DFT results

compound; space group; case; functional; remark; result
Ga4NAs3; Cm; at 2.5 GPa; PBEsol; -; mean density of states in a window of roughly ±0.2 eV centred on E_F 0.059 states/eV per atom
B5N3As2; Cm; -1% biaxial strain in the (001) plane; v2-sregTM; -; mean density of states in a window of roughly ±0.2 eV centred on E_F 0.019 states/eV per atom
Sc2Ti6N; Fm-3m; -; HSE06; -; mean density of states in a window of roughly ±0.2 eV centred on E_F 0.880 states/eV per atom
Ta7Si; I4/mmm; -; r2SCAN; -; mean density of states in a window of roughly ±0.2 eV centred on E_F 0.959 states/eV per atom
SnAu2SbBi2; Cm; at 3 GPa; optPBE-vdW; doubtful: the k-mesh, or the interpolation on it, may be too coarse; mean density of states in a window of roughly ±0.2 eV centred on E_F 0.346 states/eV per atom
Ti2PtCuAl2; P-6m2; -; r2SCAN; -; mean density of states in a window of roughly ±0.2 eV centred on E_F 0.804 states/eV per atom
1T-PdSe2; -; +1.2% shear strain between [0001] and [1-100]; OFR2; -; "mean density of states in a window of roughly ±0.2 eV centred on E_F 0.395 states/eV per atom; average v_F 5.278 10⁵ m/s; total energy per atom referenced to zero strain 0.183 meV atom⁻¹; shear stress 0.254 GPa"
VWGe; P4/nmm; -; vdW-DF2; -; mean density of states in a window of roughly ±0.2 eV centred on E_F 0.930 states/eV per atom
Sr2CoPd3Al4; P-4m2; on the lattice of Sr2CoPd3Ga4; PBEsol; -; "mean density of states in a window of roughly ±0.2 eV centred on E_F 0.612 states/eV per atom; DOS spin polarization near E_F 5.81 %; largest local magnetic moment (spin contribution) 0.221 μ_B"
Ni3Ga; I4/mmm; +0.75% uniaxial strain along [110]; HSE06; -; "mean density of states in a window of roughly ±0.2 eV centred on E_F 0.459 states/eV per atom; average v_F 4.667 10⁵ m/s; total energy per atom referenced to zero strain 0.188 meV atom⁻¹; σ_uniaxial (tensile > 0) 0.801 GPa"
Ru7Ni; Fm-3m; -; LDA; doubtful; mean density of states in a window of roughly ±0.2 eV centred on E_F 0.983 states/eV per atom
Mg4AuCu2Ga; R-3m; -; SOGGA; -; mean density of states in a window of roughly ±0.2 eV centred on E_F 0.274 states/eV per atom
RuNiCo4; C2/m; -; BEEF-vdW; -; "mean density of states in a window of roughly ±0.2 eV centred on E_F 1.458 states/eV per atom; DOS spin polarization near E_F -55.33 %; largest local magnetic moment (spin contribution) 1.832 μ_B"
Ti2TaV3C4; P-3m1; at 16 GPa; HISS; doubtful: the cell isn't fully relaxed; "mean density of states in a window of roughly ±0.2 eV centred on E_F 0.297 states/eV per atom; DOS spin polarization near E_F 19.61 %; largest local magnetic moment (spin contribution) 1.164 μ_B"
Sc6RuSe2; P-62m; on the lattice of Sc6RuTe2; WC; -; mean density of states in a window of roughly ±0.2 eV centred on E_F 1.117 states/eV per atom
alpha-Zr; -; -; SCAN; -; "mean density of states in a window of roughly ±0.2 eV centred on E_F 0.932 states/eV per atom; average v_F 3.282 10⁵ m/s"